tetragonal Mg4RhGa (I4/mcm), Cd dopant on a Ga site (Cd_Ga), 1 in every 4 substituted by GGA-PBEsol (remark: doubtful) → substitution energy E_sub 0.34 eV
orthorhombic Co13Ga3 (Amm2), Si dopant on a Ga site (Si_Ga) (next to 11 Co and 1 Ga), 1 in every 6 substituted by r²SCAN (remark: doubtful: it includes the strain energy of another functional's geometry) → substitution energy E_sub -0.39 eV
NiTiO3 (R3c), As substituting for O, 1 in 24 by BEEF-vdW (remark: not the ground state; doubtful: it includes the strain energy of another functional's geometry) → substitution energy E_sub 6.08 eV
monoclinic Ga5AlAs5Sb (Cm), Bi dopant on a Sb site (Bi_Sb), 1 in every 4 substituted by HSE06 (remark: doubtful: it includes the strain energy of another functional's geometry) → substitution energy E_sub 0.61 eV